First-principles data

compound	space group	theory	electronic density of states at the Fermi level N(EF) [per eV per atom]
CrMnCoSi	F-43m, no. 216	r²SCAN	0.29
HfTi2Se	Cmcm	r²SCAN	0.57
In₆IrSe₂S	P1, no. 1	r2SCAN+rVV10	0.25
Sc₃NiRh₂Sn₃	P-62m, no. 189	r²SCAN	0.27
La6Cu6O17	C2/m	r²SCAN	0.14
Ni₂Rh	C2/c, no. 15	r²SCAN	0.86
Mg₅RhCu₄	P4/mmm, no. 123	r²SCAN	0.29
NbRh₂Pt₆	P4₂/mnm, no. 136	r²SCAN	0.96
Y₂C₃ (yttrium sesquicarbide)	I-43d, no. 220	r²SCAN	0.24
Fe₃Ni	Pm-3n, no. 223	r²SCAN	0.71
FePd12Ag3	P4/mmm	r²SCAN	0.93
Y₅Ru₂In	I4/mcm, no. 140	r²SCAN	0.67